Simulation summary

## tetragonal InLaP2Pd5 (#123)
r2SCAN meta-GGA results
G: 43.7 GPa
modulus of elasticity: 119 GPa
ν: 0.36
mass per unit volume: 9.29 g/cc
incompressibility K: 142 GPa
A^U: 0.57